Q: What does r2SCAN ΔSCF on r2SCAN+rVV10 geometries give for a surface Zr atom (bonded to 6 O, and to N of the adsorbate; 0.8 Å below the adsorbate-free surface's top heavy atom) beside intact adsorbed SiMe3(NMe2) on bare monoclinic ZrO2(-111) (coverage 0.75 per nm²) (remark: its lab check passed, but had no case like this; less sure for a transition metal in a compound)?
A: The XPS chemical shift of Zr 3d5/2 from the substrate component is -0.11 eV, the initial-state Zr 3d5/2 chemical shift referenced to the substrate signal is -0.13 eV and the ΔBE_final(Zr 3d5/2) vs. substrate peak is 0.02 eV.